First-principles data

We ran r²SCAN+rVV10 on the band of the bend of OH bonded to Si (mixed with the Si-O stretch of OH bonded to Si; one mode per cell) at the reacting site before the step O-H* + (O)2HfCl2* → (O)3HfCl* + HCl (earlier: HfCl4 binds at O-H and loses Cl as HCl, then the grafted group loses Cl as HCl to another O-H) on a-SiO2 (4.1 OH/nm²) (cell area 1.5 nm²) (remark: one small patch, and a learned potential made the glass) and found that its share of the named motion in the band is 69 %.